{"compound": "PtCoO2(01-12) deposited on AgGaTe2(101)", "method": "r2SCAN+rVV10 with HSE06 band edges", "remark": "this method failed a lab check: a barrier's change between two metals on one substrate", "electron barrier height [eV]": 0.58, "hole barrier height [eV]": 0.48}
{"compound": "Fm-3m Pt(111) on P4/mmm TiAl(101)", "method": "r2SCAN+rVV10", "interface separation energy [J/m^2]": 5.95, "shortest nearest-neighbour distance across the interface [angstrom]": 2.58, "junction contact potential [eV]": 1.40}
{"compound": "Pd on InAlAs2(001)", "method": "r²SCAN", "interfacial energy γ [J/m^2]": -1.34}
{"compound": "AgMg(110) coating on ruthenium diboride-type OsB2(210)", "method": "r2SCAN+rVV10", "work of interfacial separation per unit area [J/m^2]": 2.51, "work of adhesion Wad (at most 2γ_metal) [J/m^2]": 2.18, "equilibrium wetting angle θeq [°]": 0, "metal–substrate distance [angstrom]": 1.37}